DFT results

Ta₄GaGeC₂ (P6̄m2)
functional: LDA
density of electronic states g(E) within roughly 0.4 eV on either side of the Fermi level: 0.394 states/eV per atom